Simulation summary

SrGe₂ [P-3m1] (r2SCAN lattice parameters and atomic positions) was studied in PBEsol, where its ⟨vF⟩ equals 5.73 ×10⁵ m/s.

A surface Al atom (bonded to 6 Al, and to F of the adsorbate; 0.4 Å above the adsorbate-free surface's top heavy atom) beside reacted CF2 (split into CF (on Al) and F (on Al)) on pristine Al(111) (adsorbate coverage of 0.91 per nm²) was studied in r2SCAN+rVV10 (remark: other products may be lower), where its shortest Al–Al bond length equals 2.81 Å, its max. Al-Al bond distance equals 2.88 Å and its distance from surface Al to the bonded F atom of the adsorbate equals 1.68 Å.

Within r²SCAN, the Si vacancy on Si-terminated C49 TiSi2(010) (ideal cut, lowest-energy termination) (remark: not checked against measurements; this ideal face wouldn't be stable in equilibrium) is found to have a Vineyard prefactor for hopping across [100] of 51 THz and an absolute value of the imaginary vibrational frequency at the transition state, across [100] of 3.8 THz.

a single Ir adatom at an A-type step on Ir(111) with Ru in every other edge site was studied in PBEsol (remark: the added element's arrangement is assumed), where its d(Ir)_min at the bottom of the step equals 2.52 Å, its Bader atomic charge at the step foot equals -0.10 e and its absolute value of the Hirshfeld magnetic moment at the step's foot equals 0.00 μ_B.

Y3PbC [Pm-3m] (r2SCAN structure) was studied in HSE06 + Boltzmann transport with a constant mean free path (remark: the same calculation in r2SCAN missed its lab check), where its Hall carrier concentration nH at 295 K (from the magnitude of the mean RH) equals 0.784 ×10²² cm⁻³ and its Hall-effect mobility at 295 K per nm of carrier mean free path equals 3.73 cm²/(V s).

the gas-phase DI process e⁻ + Fe(CO)₄(PH₃) → 2e⁻ + Fe(CO)₃(PH₃)⁺ + CO was studied in B2GP-PLYP-D3(BJ)//ωB97X-D3(BJ) (remark: not checked against measurements; the double hybrid and the other functionals disagree; a ground state's spin is unsure), where its reaction threshold energy from thermochemistry at 0 K equals 10.33 eV.

Within r²SCAN, an O atom (neighbours Zn at 1.90 Å (which has 3 O), Ga at 1.93 Å (5 O), In at 2.16 Å (4 O); 2.15 Å from the defect) at an O vacancy (charge +2; the missing O was bonded to 1 In and 3 Zn; nearest metals In at 1.6 Å, Zn at 2.5 Å, Zn at 2.5 Å, Zn at 2.7 Å and Ga at 3.0 Å) in amorphous oxide with a metal composition of In:Ga:Zn = 1:1:4 (remark: not checked against measurements; a learned potential made the glass; without the cell's charged background, about 0.2 eV higher per unit of positive charge; with the core hole its sign may differ) is found to have an initial-state O 1s core-level binding energy shift relative to the O average in the defect-free film of 0.51 eV and an initial-state oxygen 1s core-electron binding energy minus that of the same atom without the defect of 0.86 eV.

An N atom (in Cl3H3MoN2; bonded to 2 H and N; accepting an H bond from N, donating an H bond to Cl) of the adsorbed product of the step N-MoCl4* + N2H4 → N-MoCl3(NHNH2)* + HCl (earlier: MoCl5 binds at N-H and loses Cl as HCl) on (0001) surface of β-Si₃N₄ with NH₂ and NH coverages of 6.0 and 6.0 nm⁻² (adsorbate coverage of 0.67 per nm²) was studied in HSE06 ΔSCF on r2SCAN+rVV10 geometries (remark: its lab check passed, but had no case like this; the product may have lower forms), where its EB(N 1s) (adsorbate-free surface E_vac = 0, calibrated to one experimental line) equals 403.32 eV and its N 1s CLS relative to the substrate component equals 2.89 eV.